crystal; measured; theory; density [g/cm³]; energy above competing phases [meV/atom]; cohesive energy [eV/atom]
alpha-GeS; density 4.2 g/cm³ (orthorhombic, B16 type), cohesive energy 715 kJ/mol (heats of formation); r²SCAN; 3.93; 44; 3.67